alpha-aluminium oxide [No. 167], Cl replacing O adjacent to a missing Al atom (ClO–VAl), in its lowest form at each charge
functional: r2SCAN meta-GGA
remark: the supercell may bias an open shell's anisotropy; not checked against measurements
lowest principal elastic dipole moment at charge -1 and EF = Ev (positive sign: defect expands the lattice): 9.0 eV
intermediate principal value of the elastic dipole tensor (positive = expansive) for charge state -1, Fermi level at the VBM: 12.2 eV
elastic dipole tensor, max. principal value (q = -1, EF at VBM, > 0 for expansion): 22.5 eV

baddeleyite-type hafnium dioxide, Lu replacing Hf adjacent to W replacing Hf (LuHf–WHf), in its lowest form at each charge
functional: r2SCAN meta-GGA
remark: the supercell may bias an open shell's anisotropy; not checked against measurements
lowest eigenvalue of the elastic dipole tensor in charge state 0 (positive for lattice expansion): -0.3 eV
second-largest principal component of the elastic dipole tensor for charge state 0 (positive if the defect expands the lattice): 0.5 eV
largest principal value of the elastic dipole tensor in charge state 0 (positive for lattice expansion): 0.8 eV